DFT results

| Crystal | Symmetry | System | Functional | Result |
|---|---|---|---|---|
| NiGeO3 | C2/c | (110) slab | r²SCAN+U+rVV10 | VBM depth below vacuum 7.01 eV |
| Eu2Br5 | P2_1/m | - | r²SCAN+rVV10 | elongation of the Wulff shape 1.25; equilibrium crystal shape (ECS) flatness 2.17; fractional area of the dominant set of symmetry-equivalent faces on the Wulff polyhedron 48 %; surface energy weighted by Wulff facet area fractions 0.22 J/m^2; nanoparticle formation energy (size 5 nm) -2.063 eV per atom; sphericity (Wulff construction) 0.79 |
| Li24Nb7WO32 | Cm | - | HSEsol | crystal density 4.36 g/cc; ΔE vs. competing phases 13 meV atom⁻¹ |
| Hg3GeO2F6 | P-3m1 | - | HSE06+D3 | theoretical electronic band gap 3.50 eV |